{"compound": "polar o-HfO2 co-doped on the cation sublattice with Sr (6.25%) and Ta (12.5%)", "system": "zero external stress, random alloy modelled by one Hf26Ta4Sr2O64 SQS", "method": "r²SCAN+rVV10", "effective coordination number of O": 3.2, "mean bond length of O [Å]": 2.120}